{"compound": "isolated Ir adatom at an Mn-alloyed B-type step edge on Ir(111) (Mn in alternate edge sites)", "method": "PBEsol", "remark": "the adatom is metastable, as it's lower once it enters or rearranges the surface; the added element's arrangement is assumed", "distance to the nearest Ir atom (at the step's foot) [Å]": 2.51, "Bader charge (at the step's foot) [e]": -0.19, "magnitude of its Hirshfeld spin moment (at the step's foot) [μB]": 0.11}